DFT results

Within r²SCAN on HSE06 geometries, Sc on Ga's site next to interstitial N in wurtzite GaN [P63mc] (charge +2, spin 1/2, about Cs symmetry, nucleus: Ga with 4 N at 1.91 to 2.01 Å, 4.54 Å from the atom with the most spin, mean of 2 alike) (remark: the sign means little, as η is near 1) is found to have a ⁶⁹Ga quadrupolar coupling constant CQ of 19.3 MHz. Within HSE06, Zn on Ga's site next to a vacancy of O in beta-Ga2O3 [C2/m] (charge 0, spin 1/2, on the O site with 3 Ga at a mean 1.91 Å and the Ga site with 6 O at a mean 2.00 Å, about C1 symmetry, nucleus: Ga with 5 O at 1.91 to 1.98 Å, 3.51 Å from the atom with the most spin) (remark: this charge is never the stable one) is found to have a ⁶⁹Ga quadrupolar coupling constant CQ of 31.3 MHz, a ηQ of 0.13, a N↑ − N↓ in the atom's Voronoi cell of 0.065 electrons, a s-orbital spin population in the atom's PAW sphere of 0.004 electrons, a net p-electron spin within the atom's projector augmented-wave sphere of 0.007 electrons and an integrated d spin density inside the atomic PAW sphere of 0.005 electrons.